[r2SCAN+rVV10] tetragonal germanium monosulfide [P4/nmm]: single-layer thickness (outermost atoms, center to center) = 2.41 angstrom, single-layer strain on separation from the parent crystal = 0.8 %, bulk layer spacing d = 5.62 angstrom, closest interlayer contact distance = 3.21 angstrom